First-principles data

LaClF2 (space group Cmcm) by r2SCAN -> formation energy -3.93 eV per atom
LuHgF₃ (space group No. 221) by HSE06 -> formation energy -3.18 eV per atom
RbTlSe₂ (space group No. 119) by r2SCAN+rVV10 -> formation energy -0.78 eV per atom
natisite-type Li₂VSiO₅ by r2SCAN+U -> formation energy -2.73 eV per atom
LuIr₃Be₂ (space group No. 191) by r2SCAN -> formation energy -0.69 eV per atom
Cs₂SrTl₄Bi₂ (space group No. 139) by PBE -> formation energy -0.30 eV per atom
Gd₆CoBi₂ (space group No. 189) by r2SCAN -> formation energy -0.56 eV per atom
Sc₂S₃ (space group No. 60) by r2SCAN+rVV10 -> formation energy -2.14 eV per atom; vs observed: Sc2S3 (Fddd): formation enthalpy = -1171.5 kJ/mol (298 K)
Mn₄AsCl₅ (space group No. 12) by r2SCAN+U+rVV10 -> formation energy -1.25 eV per atom
Sr₂FeTaO₆ (space group No. 127) by r2SCAN+U -> formation energy -3.01 eV per atom
Li3AlGeO5 (space group Cm) by r2SCAN+rVV10 -> formation energy -2.48 eV per atom
Y₂RhAgBi₂ (space group No. 122) by r2SCAN+rVV10 -> formation energy -0.78 eV per atom
In(TeO₃)F (space group No. 14) by r2SCAN+rVV10 -> formation energy -1.76 eV per atom
NaBaSb (space group No. 62) by r2SCAN -> formation energy -1.07 eV per atom
Zr5Ni4Al (space group P4/m) by r2SCAN -> formation energy -0.47 eV per atom
Th₂CN (space group No. 166) by r2SCAN -> formation energy -1.10 eV per atom